We ran r²SCAN+rVV10 on LiBa₃US₆ [R3̄c] and found that its electron effective mass m* is 4.00 m₀.

We ran r²SCAN+rVV10 on Ba₈AsP₃Cl₄ [R3̄m] and found that its electron effective mass m* is 0.48 m₀.

When Cs₂MnW₃O₁₂ [R3̄m] is calculated with r²SCAN+U, the electron effective mass m* is 0.58 m₀.

When ReTe2 [P-1] is calculated with r²SCAN+rVV10, the electron effective mass m* is 1.10 m₀.

When PuBrCl₂ [Cc] is calculated with r²SCAN+rVV10, the electron effective mass m* is 10.00 m₀.

When Rb₃Er₃PuS₈ [R3̄m] is calculated with r²SCAN+rVV10, the electron effective mass m* is 9.30 m₀.

When K2PbCoCl6 [P-1] is calculated with r²SCAN+U+rVV10, the electron effective mass m* is 18.00 m₀.

We ran r²SCAN+rVV10 on Y₂SnS₄ [C2/m] and found that its electron effective mass m* is 0.58 m₀.

When K5TlCl6 [C2/m] is calculated with r²SCAN+rVV10, the electron effective mass m* is 1.00 m₀.

When NaBaAsF₆ [P312] is calculated with r²SCAN, the electron effective mass m* is 1.20 m₀.

We ran r²SCAN on Ba₂HfO₂S₂ [I4/mmm] and found that its electron effective mass m* is 0.75 m₀.

When Ca(AsF₆)₂ [P4̄m2] is calculated with r²SCAN+rVV10, the electron effective mass m* is 0.85 m₀.

We ran r²SCAN on Na₂CuPt₂O₆ [C2/m] and found that its electron effective mass m* is 15.00 m₀.

When KV2SbO8 [Pnma] is calculated with r²SCAN, the electron effective mass m* is 3.70 m₀.

When Li₈Sb₂S [Immm] is calculated with r²SCAN, the electron effective mass m* is 0.44 m₀.

When X1-Y₂SiO₅ is calculated with r²SCAN, the electron effective mass m* is 1.90 m₀.